First-principles data

gaseous RuCl3(NH2) (name: amidotrichlororuthenium) was studied in binary-encounter-Bethe (BEB) theory on G0W0 levels//ωB97X-D3(BJ) (remark: not checked against measurements), where its 10 eV total electron ionisation (EI) cross-section equals 0.0995 Å², its 12 eV total electron ionisation (EI) cross-section equals 0.786 Å², its 15 eV total electron ionisation (EI) cross-section equals 3.36 Å², its 20 eV total electron ionisation (EI) cross-section equals 7.81 Å², its 30 eV total electron ionisation (EI) cross-section equals 13.6 Å² and its 50 eV total electron ionisation (EI) cross-section equals 18.1 Å².